formula	symmetry	system	method	remark	result
La2Hf2O5Se2	I4/mmm	+1.5% biaxial strain in the (001) plane	SevenNet-0 (machine-learned potential)	-	elastic strain energy 3.908 meV/atom; average in-plane stress (tensile positive) 2.230 GPa
AlGaTeSSe	Pc	+1.12% shear strain between [100] and [010]	PET-OMat-S+D3(BJ) (machine-learned potential)	-	elastic strain energy 0.258 meV/atom; shear component of the stress tensor 0.258 GPa
tetragonal Hg4ZnSeTe4	I-4m2, No. 119	-2% equibiaxial strain in (001)	PET-OMAD-S (machine-learned potential)	-	elastic strain energy 3.030 meV/atom; average in-plane stress (tensile positive) -0.771 GPa
tetragonal Rb2Al2PbSn	P4mm, No. 99	+6.75% [110]/[001] shear strain	PBEsol	-	elastic strain energy 4.264 meV/atom; shear component of the stress tensor 0.625 GPa
hexagonal GdGa2	P6/mmm, No. 191	under uniaxial strain of +3% in the [1-100] direction	PET-OMat-S (machine-learned potential)	-	elastic strain energy 7.661 meV/atom; uniaxial tensile stress (negative in compression) 3.341 GPa
monoclinic Cd2Al2SiGeO8F2	C2, No. 5	under uniaxial strain of -2.4% in the [010] direction	PBEsol	-	elastic strain energy 4.646 meV/atom; uniaxial tensile stress (negative in compression) -5.659 GPa
trigonal SrSbAsO6	P312, No. 149	+3% [1-100]/[0001] shear strain	SevenNet-l3i5 (machine-learned potential)	-	elastic strain energy 1.483 meV/atom; shear component of the stress tensor 1.128 GPa
cubic CsPbBr3	-	under uniaxial strain of -1.5% in the [001] direction	PET-OMAD-S (machine-learned potential)	-	elastic strain energy 1.496 meV/atom; uniaxial tensile stress (negative in compression) -0.811 GPa
tetragonal RuO2	P4_2/mnm, No. 136	+1.5% [110]/[001] shear strain	GFN1-xTB (tight binding)	-	elastic strain energy 0.552 meV/atom; shear component of the stress tensor 1.091 GPa
Ge7Si	P-4m2	+1% uniaxial strain along [100]	PBEsol	-	elastic strain energy 0.852 meV/atom; uniaxial tensile stress (negative in compression) 1.246 GPa
monoclinic ordered RuGe0.5Si0.5	P2_1, No. 4	-1.2% equibiaxial strain in (010)	PET-OMAD-S+D3(BJ) (machine-learned potential)	-	elastic strain energy 3.557 meV/atom; average in-plane stress (tensile positive) -3.705 GPa
tetragonal ordered TiIn0.5Al0.5	P4/mmm, No. 123	(100) in-plane biaxial strain of +1.6%, no out-of-plane cell relaxation	MACE-MPA-0 (machine-learned potential)	-	elastic strain energy 6.982 meV/atom; average in-plane stress (tensile positive) 3.812 GPa
chi-WCo3	-	(0001) in-plane biaxial strain of +2.4%, no out-of-plane cell relaxation	HSEsol	doubtful	elastic strain energy 28.17 meV/atom; average in-plane stress (tensile positive) 15.44 GPa
rhombohedral CaPd4O8	R-3m, No. 166	+1.5% equibiaxial strain in (0001)	BEEF-vdW	-	elastic strain energy 4.236 meV/atom; average in-plane stress (tensile positive) 2.982 GPa
Hf3TiS4Se4	P-3m1	+1.5% biaxial strain in the (0001) plane	r2SCAN+D3(BJ)	-	elastic strain energy 4.631 meV/atom; average in-plane stress (tensile positive) 2.289 GPa
SiO2	P6222	-1.2% uniaxial strain along [0001]	MACE-MPA-0 (machine-learned potential)	-	elastic strain energy 0.649 meV/atom; uniaxial tensile stress (negative in compression) -1.210 GPa
monoclinic ZrO2	P2_1/c, No. 14	under uniaxial strain of -3% in the [001] direction	MACE-MPA-0+D3(BJ) (machine-learned potential)	-	elastic strain energy 5.319 meV/atom; uniaxial tensile stress (negative in compression) -4.608 GPa
monoclinic HfTiMo2N2	Pm, No. 6	+4.5% [001]/[010] shear strain	MACE-MPA-0 (machine-learned potential)	-	elastic strain energy 7.077 meV/atom; shear component of the stress tensor 3.983 GPa
tetragonal BaAg2Ge2	I4/mmm, No. 139	under uniaxial strain of +1.6% in the [100] direction	SevenNet-l3i5 (machine-learned potential)	-	elastic strain energy 0.995 meV/atom; uniaxial tensile stress (negative in compression) 0.830 GPa
InGaSSe	-	sheet, +0.75% biaxial strain in its plane	PET-OMAD-S (machine-learned potential)	-	elastic strain energy 0.688 meV/atom; average in-plane stress σ_2D (+ tensile, − compressive) 0.294 N/m
monoclinic In6S7	P2_1/m, No. 11	-2.25% equibiaxial strain in (010)	r²SCAN	-	elastic strain energy 6.643 meV/atom; average in-plane stress (tensile positive) -2.004 GPa
tetragonal TiSiO4	I4_1/a, No. 88	+4.5% strain along [110], no Poisson relaxation	PBEsol	-	elastic strain energy 21.71 meV/atom; uniaxial tensile stress (negative in compression) 17.53 GPa
monoclinic GaAl3P2Sb2	Cm, No. 8	+2% equibiaxial strain in (001)	PBEsol	-	elastic strain energy 7.061 meV/atom; average in-plane stress (tensile positive) 2.271 GPa
W3Mo2	Fmmm	+1.5% uniaxial strain along [001], other dimensions held	r²SCAN	doubtful	elastic strain energy 5.170 meV/atom